We ran EAM (force field) on rhombohedral CuAl (11-20) in R-3m (film thickness 6.9 Å) and found that its surface energy per unit area is 1.4 J/m2.
We ran DFT (PBE) on orthorhombic RbO (100) in Immm (film thickness 10.4 Å) and found that its theoretical lowest direct band-gap energy E_dir is 0.881 eV.
When Hf on the Ti site (12-fold site) in orthorhombic Rh₅Ti₃ in Pbam (doped with 8.33% hafnium) is calculated with DFT (PBE), the lattice constant a is 5.430 Å, the cell length b is 10.54 Å, the unit-cell edge length c is 4.129 Å, the avg. dopant–NN distance (12 neighbors) is 2.826 Å and the per-atom volume change ΔV/V0 is 0.970 %.
We ran DFT (PBE) on Ga3Al2As4Sb in Imm2 (remark: without LO-TO splitting) and found that its ω_max(Γ) is 360 cm-1.
When trigonal NbVCN in P3m1 is calculated with DFT (PBEsol), the formation enthalpy is -0.8 eV/atom.
We ran optB86b-vdW on a slab model of the (100) surface of AlGa₂Ta (~8 Å thick, outermost Al replaced by Sn) and found that its electron work function is 4.5 eV.
When monoclinic Pt₂S₂SeTe in Cm is calculated with r2SCAN meta-GGA, the theoretical energy band gap is 0.0 eV.
When Si3Ge in P-4m2 is calculated with r2SCAN meta-GGA, the G_VRH is 66.15 GPa, the polycrystalline Young's modulus (Hill) is 159.7 GPa, the alloy formation energy referenced to the Fd-3m phases of silicon and germanium is 7.832 meV/atom, the Poisson's ratio (Hill) is 0.207, the isotropic aggregate VP is 7.546 km/s and the polycrystalline shear wave velocity is 4.588 km/s.